## clean Mo(110) surface, surface Mo atom (bonded to 10 Mo, and to F of the adsorbate; level with the adsorbate-free surface's top heavy atom; one of 2 alike) beside intact adsorbed CF3, adsorption density 0.89 nm⁻²
r²SCAN ΔSCF on r²SCAN+rVV10 geometries results
remark: its lab check passed, but had no case like this
Mo 3d5/2 BE (vs. EF, one-point calibration to experiment): 227.80 eV
molybdenum 3d5/2 core-electron binding energy shift (ΔCEBE) from the same level in the substrate: -0.09 eV
Mo 3d5/2 BE shift from the substrate line (initial-state part only): 0.06 eV
final-state component of the Mo 3d5/2 CLS (referenced to the substrate line): -0.15 eV

## monoclinic HfO₂(001) hydroxylated to 7.6 bridged OH groups/nm², Mo atom (bonded to 2 O and 2 Cl, and to O of the surface) of intact adsorbed MoO2Cl2, adsorption density 0.95 nm⁻²
HSE06 ΔSCF on r²SCAN+rVV10 geometries results
remark: its lab check passed, but had no case like this; its calibration, in a metal, may not carry over; less sure, as electrons probably drifted into a level that the hole pulls down; functionals disagree widely; less sure for a transition metal in a compound
Mo 3d5/2 core ionization energy (relative to the vacuum level of the surface with no adsorbate, calibrated using one experimental peak): 238.73 eV

## monoclinic HfO₂(010) between molybdenum(110) electrodes, Mo atom (bonded to 1 O at 2.23 Å, 9 Mo at 2.65 to 3.32 Å and 1 Al at 2.71 Å; bonded to the added Al; in the electrode's outer plane) at Al on Mo's site (in the electrode's outer plane) in a stack
LAK ΔSCF on r²SCAN geometries results
remark: atoms' shifts narrowly missed their lab check; one small model of the interface
Fermi-level-referenced Mo 3d5/2 binding energy (calibrated with one measured line): 228.13 eV
Mo 3d binding energy shift with respect to the average peak position within the electrode without the defect: -0.05 eV